DFT results

When cubic Hf3Ag (Pm-3n) is calculated with PET-OMAD-S (machine-learned potential), the isotropic Poisson ratio (VRH) is 0.329, the longitudinal wave speed c_L in a polycrystal is 3.569 km/s, the aggregate shear-wave velocity V_S is 1.802 km/s and the Debye temperature from elastic constants is 221.4 K.
We ran mBEEF on a 2D slab of monoclinic PbGe2Br6 (C2/m) (3L) and found that its ionization potential is 7.0 eV.
We ran r2SCAN on a neutral Ni vacancy (next to 10 Ni) in HfNi11P (C2/m) (26-atom cell) (remark: doubtful: two programs disagree under PBEsol) and found that its M_tot per cell is 8.113 Bohr magnetons.
We ran PBEsol on Ta2NiAl3 (R-3m) and found that its DOS within ~0.4 eV of E_F is 0.563 states/eV per atom.
We ran r2SCAN on triclinic Ba4Mn3NiAs4N2 (P1) (remark: doubtful) and found that its ⟨d_NN⟩ for Mn is 1.899 Å.
We ran PET-OMAD-S (machine-learned potential) on a neutral vacant Ba site in tetragonal Ba2ZnGa4Ge3 (P-4m2) (vs. pure elements, 30 atoms/cell) and found that its formation energy is 2.7 eV.
When Li2Ni13Au5 (C2/m) (middle pair) is calculated with HSE06 (remark: doubtful: the run may have ended in a false, metastable or unconverged electronic or spin state), the DOS within ~0.4 eV of E_F is 0.251 states/eV per atom, the degree of spin polarisation around E_F is -15.69 %, the M_tot per cell is 11.67 Bohr magnetons and the highest spin moment of any atom is 1.024 Bohr magnetons.
When Cu3BiSe4 (Pmn21) is calculated with SevenNet-l3i5 (machine-learned potential), the VRH shear modulus G is 9.71 GPa, the Young's modulus (Voigt–Reuss–Hill average) is 27.58 GPa, the isotropic Poisson ratio (VRH) is 0.420, the longitudinal wave speed c_L in a polycrystal is 3.370 km/s, the aggregate shear-wave velocity V_S is 1.250 km/s and the Debye temperature from elastic constants is 146.7 K.
We ran r2SCAN on the (010) face of orthorhombic CoPt6Ni5 (Cmmm) (d_slab = 5.7 Å) and found that its work function φ is 5.2 eV.
We ran PBEsol on a substitutional Ti impurity at the Ga site (site 2 of 4) in monoclinic CdGa4P4S (Cm) (1 out of 12) and found that its substitution energy E_sub is 0.5 eV.
We ran vdW-DF3-opt1 on the (010) face of orthorhombic ordered LaP0.2As0.8 (Immm) (d_slab = 9.1 Å) and found that its DOS within ~0.2 eV of E_F is 0.049 states/eV per atom.
When a neutral vacant Se site (site 1 of 4) in monoclinic SnPt2S2Se4 (Cm) (simulation box of 36 atoms) is calculated with r2SCAN+D3(BJ), the mean outward NN displacement Δr around the defect is 0.126 Å and the largest atomic shift in the host crystal is 0.328 Å.
We ran PBEsol on rhombohedral Rh2Ni3 (R-3m) and found that its elastic constant C13 is 130.4 GPa, its elastic constant C33 is 421.4 GPa, its elastic constant C44 is 104.8 GPa, its highest spin moment of any atom is 0.774 Bohr magnetons, its isotropic Poisson ratio (VRH) is 0.283 and its longitudinal wave speed c_L in a polycrystal is 6.147 km/s.
When monoclinic Sr3RhC3P2N (Pm) is calculated with r2SCAN, the density ρ is 3.666 g/cm^3, the mean nearest-neighbour (NN) spacing is 1.927 Å, the unit-cell parameter a is 9.252 Å, the lattice constant b is 5.667 Å, the c-axis length is 9.279 Å and the interaxial angle β in the conventional cell is 117.2 deg.
When a neutral vacant Ti site in trigonal Ti6Sn2O (P-3m1) (simulation box of 27 atoms) is calculated with r2SCAN, the mean outward NN displacement Δr around the defect is 0.104 Å and the largest atomic shift in the host crystal is 0.104 Å.
We ran EV93 on a film, in (110) orientation, of Ru3PtGeSi3 (thickness ≈ 11 Å, Ga substituted for the outermost Si) and found that its work function φ is 4.1 eV.
We ran HSE06 on BaCoGa6 (P4/mmm) and found that its DOS within ~0.4 eV of E_F is 0.335 states/eV per atom, its VRH shear modulus G is 40.69 GPa, its Young's modulus (Voigt–Reuss–Hill average) is 102.5 GPa, its elastic constant C11 is 128.4 GPa, its elastic constant C12 is 35.95 GPa and its elastic constant C13 is 46.90 GPa.
We ran PBEsol on tetragonal Y3PdCu2 (P4/mmm) and found that its DOS within ~0.2 eV of E_F is 0.734 states/eV per atom, its VRH shear modulus G is 34.64 GPa, its Young's modulus (Voigt–Reuss–Hill average) is 91.34 GPa, its elastic constant C11 is 121.1 GPa, its elastic constant C12 is 71.02 GPa and its elastic constant C13 is 60.77 GPa.
We ran r2SCAN on the (100) face of tetragonal VSiSb (P4/nmm) (d_slab = 3.5 Å) and found that its highest spin moment of any atom is 1.929 Bohr magnetons.
We ran PBEsol on a film, in (10-10) orientation, of Ta2Nb (~12 Å thick ({211} of the parent cubic lattice), outermost Ta replaced by Zr) and found that its DOS within ~0.2 eV of E_F is 1.376 states/eV per atom.
We ran mBEEF on the (11-20) surface of ScSb (P63/mmc) (10.2 Å film) (remark: doubtful) and found that its DOS within ~0.2 eV of E_F is 0.243 states/eV per atom.
When cubic Mg3Gd (Fm-3m) is calculated with LDA (VWN) (remark: not the ground state), the magnetic moment is 1.8 μB per atom.
When tetragonal Cu4Si (I4/m) is calculated with LDA, the average volume per atom is 11 Å³ per atom.
We ran WC on B2 NiAl and found that its DOS within ~0.4 eV of E_F is 0.446 states/eV per atom.
When rhombohedral LaIr2PdAl4 (R-3m) is calculated with BLYP (remark: doubtful: it includes the strain energy of another functional's geometry), the formation energy per atom is -0.8 eV per atom.
When the (100) surface of CdZn3O4 (I-42m) (9.4 Å film) is calculated with r2SCAN, the surface energy is 2.0 J/m2.
We ran LDA on the (11-20) surface of PdNi3 (R-3m) (6.4 Å film) and found that its theoretical energy gap is 0.0 eV.
When the (10-10) face of hexagonal Ca2Cu3Zn (P63/mmc) (d_slab = 13.8 Å) is calculated with HSE06, the theoretical energy gap is 0.0 eV.
When the (010) face of orthorhombic Ag2SnSe3 (Cmc21) (d_slab = 11.0 Å) is calculated with HSE06, the theoretical energy gap is 1.4 eV. When bulk Ag2SnSe3 (phase not stated) is measured, the band gap is 0.84 eV (77 K, photoelectric measurements).
We ran PET-OMAD-S (machine-learned potential) on the (110) face of cubic AgInBi (F-43m) (d_slab = 9.6 Å) and found that its surface energy is 0.5 J/m2.
We ran HSE12s+SOC on Sr5Se4Te (I4/m) and found that its theoretical minimum vertical band gap is 3.082 eV.
We ran HSE06 on a substitutional Nb impurity at the vanadium site in cubic VCo3 (Pm-3m) (1 out of 8) and found that its DOS within ~0.4 eV of E_F is 0.353 states/eV per atom.